Calculated properties

- amorphous Hf0.57La0.32Al0.11O1.78: r2SCAN meta-GGA (remark: a learned potential made the glass) static dielectric constant 20.4
- amorphous Sb27Ge16Te43Se14: r2SCAN with HSE06's shift (remark: a learned potential made the glass) RI at 1550 nm 4.596